Calculated properties

At the r²SCAN+rVV10 level, an unsupported 5-cation-layer Hf0.5Zr0.5O2 (101) slab cleaved from the tetragonal P42/nmc phase (3.6 × 3.6 × 5.2 Å cell setting, Hf/Zr ordered in alternate layers, 1 O removed per 45 Å² of each surface and 2 Cl added per atom removed) (remark: not checked against measurements) shows a cation layer 1 effective coordination number (layers numbered from the surface, mean of top and bottom) of 6.0, a cation layer 2 effective coordination number (layers numbered from the surface, mean of top and bottom) of 6.8 and a cation layer 3 effective coordination number (layers numbered from the surface, mean of top and bottom) of 6.8.
At the r²SCAN+rVV10 level, a free-standing (100) film of 6 cation layers cut from polar orthorhombic (Pca21) ZrO2 (polar axis c, with 2 HCl taken up on each face per 26 Å² cell) (remark: not checked against measurements) shows a cation layer 1 effective coordination number (layers numbered from the surface, mean of top and bottom) of 6.4, a cation layer 2 effective coordination number (layers numbered from the surface, mean of top and bottom) of 6.6 and a cation layer 3 effective coordination number (layers numbered from the surface, mean of top and bottom) of 6.7.
According to r²SCAN+rVV10, a free-standing (011) slab of polar orthorhombic (Pca21) HfO2 with 7 cation layers (polar axis ∥ c, adsorbate-free) (remark: not checked against measurements; it may have no barrier to the lower form; only metastable) has an effective coordination number in cation layer 1, counted from the positively polarized surface of 5.3, an effective coordination number in cation layer 2, counted from the positively polarized surface of 6.7, an effective coordination number in cation layer 3, counted from the positively polarized surface of 6.3, an effective coordination number in cation layer 4, counted from the positively polarized surface of 6.4, an effective coordination number in cation layer 5, counted from the positively polarized surface of 6.6 and an effective coordination number in cation layer 6, counted from the positively polarized surface of 6.3.